Simulation summary

DFT (r2SCAN) predicts that Pb3Sn2Se2Te3 (space group No. 160) (remark: doubtful) has a hole effective mass (harmonic mean over directions) of 0.108 m_0.

rMGGAC predicts that cesium zinc antimonide (CsZnSb) (space group No. 187) has a hole effective mass (harmonic mean over directions) of 0.205 m_0.